{"formula": "AlMoWTi", "sg": "F-43m", "xc": "r2SCAN", "density of states within about 0.2 eV of the Fermi level [states/eV per atom]": 0.985, "mean Fermi velocity [10⁵ m/s]": 2.592, "shear modulus (Hill average) [GPa]": 47.63, "Young's modulus (Hill average) [GPa]": 132.6, "elastic constant C11 [GPa]": 220.2, "elastic constant C12 [GPa]": 195.3}
{"formula": "B3 ZnO", "xc": "PBE", "shear modulus (Hill average) [GPa]": 40.83, "Young's modulus (Hill average) [GPa]": 110.9, "elastic constant C11 [GPa]": 156.7, "elastic constant C12 [GPa]": 116.2, "elastic constant C44 [GPa]": 65.11, "observed": "ZnO (P63mc): Young's modulus = 122 GPa (single crystal); ZnO (hexagonal, P63mc): shear modulus = 45 GPa (polycrystal, 293 K)"}
{"formula": "fcc Cu", "case": "-2.25% biaxial strain parallel to (001)", "xc": "r2SCAN", "resistivity from phonons at 300 K (in the basal plane) [μΩ cm]": 1.656, "resistivity from phonons at 300 K (along c) [μΩ cm]": 1.644, "electron-phonon coupling constant λ": 0.123, "electrons' mean free path at 300 K [nm]": 40.76, "observed": "unstrained Cu (Fm-3m): electron–phonon coupling constant = 0.13 (average over Fermi surface); unstrained Cu (fcc, Fm-3m): resistivity = 1.72 μΩ cm (293 K), resistivity = 1.7 μΩ cm (293 K)"}
{"formula": "Bi2Tl2TeSe3", "sg": "Cm", "xc": "PBEsol", "volume [Å³/atom]": 30.0}